First-principles data

## Cd2SeTe (P-4m2), +3% biaxial strain in the (001) plane, other dimensions held
HSE06@PBE results
computed minimum direct band gap: 1.099 eV

## YScTa2O8 (P2), +2% uniaxial strain along [010]
DFT-PBEsol results
computed minimum direct band gap: 4.131 eV

## palladium diantimonide (C2/c), -2.4% biaxial strain in the (001) plane
DFT (r2SCAN) results
computed minimum direct band gap: 0.334 eV

## Ga5AlP4As2 (Cm)
GW (G0W0@PBE) results
computed minimum direct band gap: 2.217 eV